First-principles data

At the HSE06 hybrid DFT level, Sn on Ge's site next to a vacancy of Si in zinc-blende SiGe (space group F-43m) (an ordered alloy, charge +1, spin 1/2, about Cs symmetry, nucleus: Ge with 3 Si at 2.40 to 2.43 Å, with the most spin) (remark: sensitive to the k-mesh; the isotropic part lacks core polarization) shows an isotropic ⁷³Ge hyperfine constant of -119 MHz and a ⁷³Ge dipolar hyperfine constant T (A∥ = a_iso + 2T) of -15.2 MHz.

According to HSE06 hybrid DFT, Y on Ge's site in rutile GeO2 (space group P42/mnm) (charge +1, spin 1, about C2v symmetry, nucleus: Ge with 6 O at 1.79 to 1.94 Å, 1.94 Å from the atom with the most spin, mean of 2 alike) (remark: the isotropic part lacks core polarization) has an isotropic ⁷³Ge hyperfine constant of 3.76 MHz and a ⁷³Ge dipolar hyperfine constant T (A∥ = a_iso + 2T) of 0.12 MHz.

At the PBEsol on HSE06 geometries level, Au on a lattice site in Ge (at the measured lattice, charge -2, spin 1/2, about Cs symmetry, nucleus: Ge with 4 Ge at 2.45 to 2.46 Å, 2.45 Å from the atom with the most spin, mean of 2 alike) (remark: not a gapped ground state in this method; sensitive to the k-mesh; the isotropic part lacks core polarization) shows an isotropic ⁷³Ge hyperfine constant of -9.54 MHz and a ⁷³Ge dipolar hyperfine constant T (A∥ = a_iso + 2T) of -0.94 MHz.

According to r2SCAN on HSE06 geometries, Al-site Ge neighboring Al-site Si in AlN (aluminum nitride) (charge -1, spin 1/2, about Cs symmetry, nucleus: Ge with 2 N at 2.03 Å, part of the defect and with the most spin) (remark: this charge is never the stable one; the isotropic part lacks core polarization) has an isotropic ⁷³Ge hyperfine constant of 34.1 MHz and a ⁷³Ge dipolar hyperfine constant T (A∥ = a_iso + 2T) of -28.4 MHz.